InGaZnO$_4$:Ti (R3m) at a doping concentration of 7.7×10²⁰ cm⁻³ (6.25% of Ga replaced), periodically doped crystal with unmixed Ga and Zn layers, dopants neutral, r2SCAN cell kept as before doping by DFT (r2SCAN) (remark: not checked against measurements) => direction-averaged linear strain of the lattice at zero stress 0.171 %, c-axis strain ε$_c$ for an unconstrained cell 0.145 %, lattice strain perpendicular to the c axis upon cell relaxation 0.184 %, linear lattice dilation per unit dopant density 2.23 Å^3, calculated energy gap change attributable purely to doping-induced lattice strain -0.019 eV
0.463 at.% C-substituted Ge (Fd-3m, impurity density 2.0×10²⁰ cm⁻³), regularly spaced neutral dopants, constrained to the pristine r2SCAN cell by DFT (r2SCAN) => direction-averaged linear strain of the lattice at zero stress -0.177 %, linear lattice dilation per unit dopant density -8.75 Å^3
crystalline silicon (Fd-3m) doped to 1.5×10²¹ cm⁻³ with substitutional lead (3.12 atomic percent), regularly spaced neutral dopants, constrained to the pristine r2SCAN cell by DFT (r2SCAN) => direction-averaged linear strain of the lattice at zero stress 0.761 %, linear lattice dilation per unit dopant density 4.91 Å^3
ZnO (P63mc) with Sn on 2.08% of the Zn sites (8.8×10²⁰ cm⁻³), periodic array of neutral dopants, at the undoped r2SCAN lattice by DFT (r2SCAN) (remark: not checked against measurements) => direction-averaged linear strain of the lattice at zero stress 0.335 %, c-axis strain ε$_c$ for an unconstrained cell 0.540 %, lattice strain perpendicular to the c axis upon cell relaxation 0.233 %, linear lattice dilation per unit dopant density 3.80 Å^3, calculated energy gap change attributable purely to doping-induced lattice strain -0.019 eV